Calculated properties

Crystal & Space group & System & Theory & Remark & Result & measured \\
\hline
C10H10I4N2Pt & C2/m & - & mBEEF & doubtful: it includes the strain energy of another functional's geometry & E$_{form}$ -0.13 eV atom⁻¹ & - \\
orthorhombic Ti$_2$Ag$_3$ & Cmcm, orthorhombic & - & PBEsol & - & volume per atom 16.4 Å3/atom & - \\
orthorhombic Sr$_2$PtO$_4$ & Cmmm, orthorhombic & - & HSE06 & - & theoretical minimum direct band gap 2.781 eV & - \\
LiSeAsTe & Cm & - & PET-OMat-S (machine-learned potential) & - & volume per atom 24.8 Å3/atom & - \\
ordered K₀.₅Rb₂.₅AgBr₂ & C2/m, #12 & -2.25% uniaxial strain along [100] & PBEsol & doubtful & hole effective mass m$_h$* harmonically averaged over directions 1.421 m_e & - \\
tetragonal ZrRuSi & P4/nmm, tetragonal & - & GAM & doubtful: it relaxed to a cell whose proportions differ from the given one's by over 8% & E$_{form}$ -0.92 eV atom⁻¹ & - \\
tetragonal BaRhIrSn$_2$ & I$\bar{4}$m2, tetragonal & +2.4% biaxial strain in the (100) plane, other dimensions held & r2SCAN & - & density of states within about 0.2 eV of the Fermi energy 0.406 states/eV per atom; energy difference ΔE with respect to the unstrained lattice 12.60 meV/atom; average of the two in-plane principal stresses (tension taken as positive) 3.202 GPa & - \\
orthorhombic Co$_4$AgCu & Amm2, orthorhombic & - & r2SCAN+rVV10 & - & magnetic moment per atom 1.27 μB per atom & - \\
trigonal Ni$_2$Pt & P$\bar{3}$m1, trigonal & on the lattice of Ir2Pt & WC & - & magnetic moment per atom 0.57 μB per atom & - \\
triclinic Ag$_2$Sn$_3$SiAs$_6$ & P1, triclinic & - & MACE-MPA-0 (machine-learned potential) & - & volume per atom 26.9 Å3/atom & - \\
rhombohedral InSnTe & R$\bar{3}$m, rhombohedral & - & HSE06+D3(BJ) & - & theoretical minimum direct band gap 0.301 eV & - \\
rhombohedral Ba$_6$Ni$_5$O$_{15}$ & R32, rhombohedral & - & PBEsol & - & volume per atom 13.6 Å3/atom & - \\
tetragonal Hf$_3$Ge$_2$ & P4/mbm, tetragonal & +6.75% shear strain between [001] and [110] & HSE03+SOC & - & density of states within about 0.2 eV of the Fermi energy 0.541 states/eV per atom & - \\
CsAu & Pm-3m & - & PBEsol & - & lattice constant a 4.170 Å; density 7.556 g/cm³; mean nearest-neighbour distance 3.611 Å; shortest Cs–neighbor distance in the first coordination shell 3.611 Å; maximum distance from Cs to its first-shell neighbors 3.611 Å & a = 4.263 Å (CsCl type), density 7.065 g/cm³ (CsCl type) \\
trigonal AlSiSb & P3m1, trigonal & -3% biaxial strain in the (11-20) plane & SCAN & doubtful: the gap is so narrow that the bands may be crossed or inverted & theoretical minimum direct band gap 0.130 eV & - \\
triclinic MgP$_4$O$_8$ & P$\bar{1}$, triclinic & - & HSE06 & - & volume per atom 13.3 Å3/atom & - \\
monoclinic Ge$_3$Si$_4$C$_3$ & Cm, monoclinic & - & PBEsol & - & density of states within about 0.2 eV of the Fermi energy 0.114 states/eV per atom & - \\
tetragonal Cu$_6$Si & P4/mmm, tetragonal & - & PBEsol & - & density 7.870 g/cm³; mean nearest-neighbour distance 2.389 Å; lattice constant a 3.972 Å; length of lattice vector c 5.475 Å; mean first-shell distance ⟨R⟩ for the Cu site 2.522 Å & - \\
zircon-type bismuth vanadate & - & +1.5% uniaxial strain along [001] & LDA & - & energy difference ΔE with respect to the unstrained lattice 2.185 meV/atom; axial stress under uniaxial loading (tensile positive) 3.436 GPa & - \\
orthorhombic YMnB$_4$ & Pbam, orthorhombic & - & PBE & - & largest on-site spin moment 0.980 μB & - \\
trigonal CoNiAl & P3m1, trigonal & - & MS-B86bl & - & magnetic moment per atom 0.73 μB per atom & - \\
monoclinic BaSCl & C2/m, monoclinic & - & WC & - & volume per atom 28.5 Å3/atom & - \\
TiAl3-type VPt$_3$ & - & -3% uniaxial strain along [001] & MS2 & - & theoretical E$_g$ 0.00 eV & - \\
tetragonal Co$_8$Li$_3$ZnGe$_4$ & I4/mmm, tetragonal & - & HSE06 & - & volume per atom 11.1 Å3/atom & - \\